Computed values

r²SCAN gives Ba$_2$RuO$_2$Se$_2$ (C2/m) (at 600 K) a lattice contribution to the thermal conductivity along a within one grain of size 100 nm of 2.1 W/(m·K), a lattice contribution to the thermal conductivity along b within one grain of size 100 nm of 2.4 W/(m·K) and a lattice thermal conductivity along the c axis within a single 100 nm grain of 1.0 W/(m·K). r²SCAN gives Zn$_3$ScGaO$_6$ (R3m) (at 300 K) a lattice contribution to the thermal conductivity along a within one grain of size 100 nm of 14 W/(m·K), a lattice contribution to the thermal conductivity along b within one grain of size 100 nm of 14 W/(m·K) and a lattice thermal conductivity along the c axis within a single 100 nm grain of 4.0 W/(m·K).